Calculated properties

* C₁₄H₇NaO₈ (#2): r2SCAN+rVV10 elastic constant (C45) -12.8 GPa, elastic constant (C46) -7.0 GPa, elastic constant (C56) 7.5 GPa
* FeCrV₂O₈ (#12): HSE sizes of the largest moments within atomic spheres (Fe) 3.97 μB, sizes of the largest moments within atomic spheres (Cr) 2.37 μB
* Pd₂CuZn (#123): r²SCAN absorption of a small sphere in water (400 to 700 nm) 20 μm²/μm³, absorption of a small sphere in water (700 to 1350 nm) 5.0 μm²/μm³
* AuGeTe (#1): r2SCAN+rVV10 states at the Fermi level 0.033 per eV per atom
* Rb3Cr2SnBr9 (P-3m1): r2SCAN+U+rVV10 nearest neighbours (Cr–Br) 2.62 Å, nearest neighbours (Sn–Br) 2.85 Å, nearest neighbours (Rb–Br) 3.77 Å
* BaPdHfSe3 (Cmcm): r²SCAN formation energy -1.52 eV per atom
* C16H12Br2F2S2 (P-1): r2SCAN+rVV10 energy above hull 193 meV/atom, cohesive energy 4.89 eV/atom, density 2.06 g/cm³
* YMnCoC₂ (#119): r²SCAN states at the Fermi level 0.45 per eV per atom
* Zr₂VPtN (#123): r²SCAN log moment slope with log volume 1.03, hydrostatic bulk modulus 192 GPa
* Ca₂TiRh₅Si₂ (#127): r²SCAN resistivity times mean free path along worst axis 46.8 ×10⁻¹⁶ Ω m²
* Ba₂Au₄AlGe₃ (#115): r²SCAN elastic constant (C11) 124 GPa, elastic constant (C12) 36.3 GPa, elastic constant (C13) 58.5 GPa, elastic constant (C33) 103 GPa, elastic constant (C44) 43.0 GPa, elastic constant (C66) 23.7 GPa
* U3Cu4Ge4 (Immm): r²SCAN computed band gap 0.00 eV